r2SCAN meta-GGA gives Ba2La2Co4O11 (space group P4/mmm) (remark: the magnetic order is undecided) a largest atomic moment of 2.76 μB, a magnetisation of 0.19 T, a size of the spin polarisation at Fermi level of 75 % and a lead of parallel spins over the best other order of -91 meV per magnetic atom.